SnPd7P2 in I4/mmm, tetragonal by DFT (r2SCAN) => colour CIELAB (L*) 79, colour CIELAB (a*) -1, colour CIELAB (b*) 8, colour CIELAB (C*) 9